Computed values

BO6Sn2V (P21/c, #14) was studied in r2SCAN+rVV10, where its density ρ equals 4.64 g/cm³, its energy relative to the most stable decomposition products equals 122 meV atom⁻¹ and its cohesive energy E_c equals 5.63 eV/atom.

Within r2SCAN+U+rVV10, Cs3F8Mo (I-42m, #121) is found to have a density ρ of 4.82 g/cm³ and an energy relative to the most stable decomposition products of -22 meV atom⁻¹.

Ca4TiAs4 (C2/c) was studied in r²SCAN, where its density ρ equals 4.07 g/cm³ and its cohesive energy E_c equals 4.00 eV/atom.

B4CrTi (Pbam, #55) was studied in r²SCAN, where its density ρ equals 4.71 g/cm³, its energy relative to the most stable decomposition products equals 142 meV atom⁻¹, its cohesive energy E_c equals 6.06 eV/atom and its density of states at the Fermi level equals 0.40 per eV per atom.

OS4SnSr3 (R3c, #161) was studied in r²SCAN, where its density ρ equals 3.99 g/cm³, its energy relative to the most stable decomposition products equals 18 meV atom⁻¹ and its cohesive energy E_c equals 4.62 eV/atom.

Within r2SCAN+rVV10, Ca6N2Sb2SiSr3 (P-3m1, #164) is found to have a density ρ of 3.61 g/cm³ and a cohesive energy E_c of 3.77 eV/atom.

BP (Pa-3, #205) was studied in r²SCAN, where its density ρ equals 3.13 g/cm³ and its cohesive energy E_c equals 4.90 eV/atom. In experiments on BP (F-43m), the cohesive energy is 229 kcal/mol (four-coordinate structure). In experiments on BP (diamond-like, F-43m), the density is 2.966 g/cm³.

Within r²SCAN, NScZn (P63/mmc, #194) is found to have a density ρ of 5.10 g/cm³, an energy relative to the most stable decomposition products of 776 meV atom⁻¹, a cohesive energy E_c of 4.11 eV/atom and a density of states at the Fermi level of 0.34 per eV per atom.

Mn2Rh2H (Cmce) was studied in r²SCAN, where its density ρ equals 8.77 g/cm³, its energy relative to the most stable decomposition products equals -16 meV atom⁻¹, its cohesive energy E_c equals 4.29 eV/atom and its density of states at the Fermi level equals 0.34 per eV per atom.

CoO4Sn (Pnma, #62) was studied in r2SCAN+U+rVV10, where its density ρ equals 6.29 g/cm³ and its energy relative to the most stable decomposition products equals 126 meV atom⁻¹.

Within r²SCAN, LaN4ScSr3 (Cm, #8) is found to have a density ρ of 4.77 g/cm³, an energy relative to the most stable decomposition products of 170 meV atom⁻¹ and a cohesive energy E_c of 4.64 eV/atom.

SnZn2Zr2 (P63/mmc, #194) was studied in r²SCAN, where its density ρ equals 6.89 g/cm³, its energy relative to the most stable decomposition products equals 185 meV atom⁻¹, its cohesive energy E_c equals 3.82 eV/atom and its density of states at the Fermi level equals 0.61 per eV per atom.